Simulation summary

1. tetragonal Y₂BiO₂ (103) grown on body-centered cubic Mo (110): r²SCAN+rVV10 work of separation 2.15 J/m², shortest distance across 2.08 Å, contact potential -0.818 eV
2. cubic NbO (110) grown on trigonal CaMg₂Bi₂ (0001): r²SCAN+rVV10 (remark: this method failed a lab check: work of separation) work of separation 1.28 J/m²
3. cubic CdS (110) grown on zinc-blende BN (110): r²SCAN+rVV10 work of separation 0.262 J/m², shortest distance across 2.11 Å, interface dipole -0.458 eV
4. orthorhombic Hf₃AlN (021) grown on B2 TbZn (110): r²SCAN+rVV10 work of separation 2.85 J/m², shortest distance across 2.47 Å, contact potential 0.572 eV
5. face-centered cubic Pt (110) grown on orthorhombic Ag₃PSe₄ (010): r²SCAN+rVV10 (remark: this method failed a lab check: work of separation) work of separation 1.94 J/m²
6. α-Ge₃N₄ (101̄0) grown on hexagonal InGaO₃ (0001): r²SCAN+rVV10 work of separation 1.44 J/m², shortest distance across 1.71 Å, interface dipole -0.324 eV
7. body-centered cubic V (110) grown on MAX-phase V₂GaC (0001): r²SCAN+rVV10 work of separation 5.40 J/m², shortest distance across 2.41 Å, contact potential 0.156 eV
8. Fm-3m TiC(100) on F-43m BN(110): r²SCAN+rVV10 (remark: this method failed a lab check: work of separation) work of separation 0.450 J/m²
9. scheelite-type CaZnF₄ (101) grown on loellingite FeAs₂ (001): r²SCAN+rVV10 work of separation 0.832 J/m², shortest distance across 1.96 Å, interface dipole 0.556 eV
10. orthorhombic MoO₃ (100) grown on hexagonal PbI₂ (0001) [4H polytype]: r²SCAN+rVV10 work of separation 0.171 J/m², shortest distance across 3.32 Å, interface dipole 0.292 eV
11. cubic Li₂Te (111) grown on hexagonal MoTe₂ (0001): r²SCAN+rVV10 work of separation 0.267 J/m², shortest distance across 3.18 Å, interface dipole -0.118 eV
12. P63/mmc CuAlO2(11-20) on R-3m RbTbSe2(10-14): r²SCAN+rVV10 work of separation 0.811 J/m², shortest distance across 2.38 Å, interface dipole 0.301 eV
13. cubic YN (100) grown on t-ZrO₂ (100), lattice match 2: r²SCAN+rVV10 work of separation 2.42 J/m², shortest distance across 2.27 Å, interface dipole -0.505 eV
14. hexagonal MoTe₂ (0001) grown on cubic PbTe (111): r²SCAN+rVV10 work of separation 0.296 J/m², shortest distance across 3.44 Å, interface dipole 0.0144 eV
15. rhombohedral InBO₃ (101̄1) grown on tetragonal Sr₃SiO₅ (110): r²SCAN+rVV10 work of separation 1.19 J/m², shortest distance across 2.07 Å, interface dipole 2.19 eV
16. Fm-3m Xe(111) on R3m Sb2TeSe2(0001): r²SCAN+rVV10 work of separation 0.191 J/m², shortest distance across 4.37 Å, interface dipole 0.0894 eV